Computed values

Zr5Sb3As in No. 193, Pb_Sb, 1 in 12 | GGA-PBEsol | electronic DOS in a window of about ±0.4 eV centered on the Fermi energy: 0.540 states/eV per atom